First-principles data

## YIrO4 in P21/c
r2SCAN+rVV10 results
average volume per atom: 12.0 A^3/atom

## Hf(CN2)2 in Pbcn, interstitial He
r2SCAN meta-GGA results
remark: in a cell of 28 atoms
He binding energy (one added atom): -0.01 eV
volume change on inserting one He atom: 5.4 Å^3